DFT results

RPBE-D3//r²SCAN+rVV10 run on HF adsorbed on the α-cristobalite SiO₂ (101) surface with 2.4 OSiMe3 nm⁻² and 2.4 OH nm⁻², 0.61 intact molecules per nm² (remark: not checked against measurements; one of several forms of this termination) finished: adsorption energy E_ads (negative = exothermic) = -0.50 eV